Calculated properties

Within r2SCAN, indium zirconium fluoride (In2ZrF6) (space group C2/m) (+2% [100] uniaxial strain) is found to have a volume of 19.6 Å³ per atom.
Within PBEsol, lanthanum lutetium silver oxide (La3LuAg4O4) (space group I4mm) (remark: without LO-TO splitting) is found to have a highest zone-center phonon of 561 cm⁻¹.
CrMoCo8 intermetallic (space group P4/m) was studied in PBEsol (remark: doubtful), where its density of states within about 0.2 eV of the Fermi level equals 1.394 states/eV per atom, its spin polarisation near the Fermi level equals -23.20 %, its shear modulus (Hill average) equals 125.3 GPa, its Young's modulus (Hill average) equals 319.7 GPa, its elastic constant C11 equals 368.5 GPa and its elastic constant C12 equals 143.2 GPa.
titanium niobium silicide (TiNbSi) (space group I4mm) was studied in LDA (remark: doubtful: it includes the strain energy of another functional's geometry), where its formation energy equals -0.48 eV per atom.
C1 Mo1 N1 Ta1 (space group Pmm2) was studied in PBEsol (remark: doubtful), where its resistivity times mean free path, ρλ (mean over directions) equals 45.96 10⁻¹⁶ Ω m².
In1 P1 S2 Se2 (space group P1) was studied in LDA, where its volume equals 24.4 Å³ per atom.
Mg2Sn3 intermetallic (space group R-3m) (lattice parameters set to Mg2In3 values) was studied in r2SCAN (remark: without LO-TO splitting), where its highest zone-center phonon equals 244 cm⁻¹.
sodium tantalum bismuth oxide (Na3Ta2BiO9) (space group P-3m1) was studied in MACE-MPA-0 (machine-learned potential), where its formation energy equals -2.24 eV per atom.